At the LDA level, Hf5Zr2N7 (C2/m) (9 GPa) shows a density of states within about 0.4 eV of the Fermi energy of 0.297 states/eV per atom.

According to r²SCAN, HgSTe4 (Pmmn) (at 3 GPa) (remark: doubtful) has a density of states within about 0.4 eV of the Fermi energy of 0.413 states/eV per atom.

According to LAK, NbZr2TiSi8 (Amm2) has a density of states within about 0.4 eV of the Fermi energy of 0.336 states/eV per atom.

According to rSCAN, PtSi5C5Sn (P3m1) has a density of states within about 0.4 eV of the Fermi energy of 0.106 states/eV per atom.

According to GGA-PBEsol, WCo3 (Pmmm) (AFM, alternating (110) planes) has a density of states within about 0.4 eV of the Fermi energy of 1.324 states/eV per atom, a highest spin moment of any atom of 0.910 μ_B and a ΔE vs. the FM-initialized calculation of 25.81 meV per Co atom.

At the vdW-DF-C09 level, TaWMo2N4 (P3m1) (uniaxial strain ∥ [0001]: +1%, transverse dimensions constant) shows a density of states within about 0.4 eV of the Fermi energy of 0.417 states/eV per atom.

According to RPBE, CoAg (R-3m) (FM spin arrangement) has a density of states within about 0.4 eV of the Fermi energy of 1.119 states/eV per atom, a spin polarization around the Fermi energy of -74.21 % and a highest spin moment of any atom of 1.895 μ_B.

According to LDA, Hf2Ti5IrSi8 (Pm) ((010) biaxial strain, ε = +3.6%) has a density of states within about 0.4 eV of the Fermi energy of 0.537 states/eV per atom.

According to r²SCAN, In2AlN2Sb (Pm) has a density of states within about 0.4 eV of the Fermi energy of 0.238 states/eV per atom.

At the GGA-PBEsol level, HfW2N3 (P2/m) shows a density of states within about 0.4 eV of the Fermi energy of 0.525 states/eV per atom.

At the GGA-PBEsol level, W2GeSiO8 (C2/m) shows a density of states within about 0.4 eV of the Fermi energy of 0.283 states/eV per atom.

According to LDA, CuS2 (Pa-3) (-2% uniaxial strain along [111]) has a density of states within about 0.4 eV of the Fermi energy of 0.496 states/eV per atom.

According to r²SCAN, ThReB4 (Cmmm) ((001) biaxial strain, ε = +1%) has a density of states within about 0.4 eV of the Fermi energy of 0.241 states/eV per atom, an elastic strain energy of 3.635 meV per atom and a direction-averaged in-plane stress σ_ip (positive for tension) of 5.092 GPa.

At the PBE+D3(BJ) level, AuGaSe2 (P-6m2) shows a density of states within about 0.4 eV of the Fermi energy of 0.616 states/eV per atom.

At the GGA-PBE level, HfSn3Se8 (Pm-3m) (8 GPa) shows a density of states within about 0.4 eV of the Fermi energy of 0.656 states/eV per atom.

According to GGA-PBEsol, TiIr3O8 (C2/m) has a density of states within about 0.4 eV of the Fermi energy of 0.411 states/eV per atom.

At the GGA-PBEsol level, In4SbAlN6 (P3m1) shows a density of states within about 0.4 eV of the Fermi energy of 0.152 states/eV per atom.

According to GGA-PBE, CoNi3Cu8 (Pm-3m) (-3.6% biaxial strain in the (110) plane) has a density of states within about 0.4 eV of the Fermi energy of 0.863 states/eV per atom, a spin polarization around the Fermi energy of -26.11 %, a highest spin moment of any atom of 1.589 μ_B, an elastic strain energy of 12.31 meV per atom and a direction-averaged in-plane stress σ_ip (positive for tension) of -4.872 GPa.

At the GGA-PBEsol level, Nb3WO8 (Immm) (-1.5% uniaxial strain along [010], other dimensions held) shows a density of states within about 0.4 eV of the Fermi energy of 0.454 states/eV per atom, an elastic strain energy of 5.409 meV per atom and a uniaxial stress (tension positive) of -9.657 GPa.

According to LDA, W3SnS4Te4 (P3m1) (remark: doubtful) has a density of states within about 0.4 eV of the Fermi energy of 0.197 states/eV per atom.

According to optB88-vdW, TaTi3Zn2Si2 (Cmme) has a density of states within about 0.4 eV of the Fermi energy of 0.630 states/eV per atom.

According to GGA-PBE, CuInSnO4 (Pmc21) (10 GPa) has a density of states within about 0.4 eV of the Fermi energy of 0.178 states/eV per atom.

According to optB88-vdW, NbZrCrN3 (I4mm) has a density of states within about 0.4 eV of the Fermi energy of 0.417 states/eV per atom and a highest spin moment of any atom of 2.431 μ_B.

According to r²SCAN, titanium aluminium carbide 312 MAX phase has a density of states within about 0.4 eV of the Fermi energy of 0.300 states/eV per atom.

According to revTPSS, WMo6C7 (P-6m2) has a density of states within about 0.4 eV of the Fermi energy of 0.210 states/eV per atom.

At the optB88-vdW level, HfZr4TiN6 (Cm) (-3.6% biaxial (100) strain at constant perpendicular cell length) shows a density of states within about 0.4 eV of the Fermi energy of 0.284 states/eV per atom.

At the r²SCAN level, Pd2PtCo3O6 (C2/m) shows a density of states within about 0.4 eV of the Fermi energy of 0.158 states/eV per atom.

At the GGA-PBE level, TaNb3V2N6 (P3m1) shows a density of states within about 0.4 eV of the Fermi energy of 0.179 states/eV per atom.

At the LAK level, Pd2PSb2Br (P21) shows a density of states within about 0.4 eV of the Fermi energy of 0.298 states/eV per atom.

At the GGA-PBE level, ZnCuCo4S8 (F-43m) (remark: doubtful) shows a density of states within about 0.4 eV of the Fermi energy of 0.360 states/eV per atom.

At the PBE+D3(BJ) level, Sn4SSe7 (Pm) (same cell size and shape as Mo4SSe7) shows a density of states within about 0.4 eV of the Fermi energy of 0.483 states/eV per atom.

According to PW91, HfTiVN3 (P-3m1) (P-3m1 ordered phase, 33% dissimilar pairs) has a density of states within about 0.4 eV of the Fermi energy of 0.523 states/eV per atom.